Q: What does r²SCAN give for Hf5In2C3 (space group R-3m)?
A: The colour CIELAB (L*) is 75, the colour CIELAB (a*) is 0.00, the colour CIELAB (b*) is 2 and the colour CIELAB (C*) is 2.

Q: What does r²SCAN give for tetragonal NiRhIr (space group I4mm, #107)?
A: The colour CIELAB (L*) is 90, the colour CIELAB (a*) is 0.00, the colour CIELAB (b*) is 1 and the colour CIELAB (C*) is 1.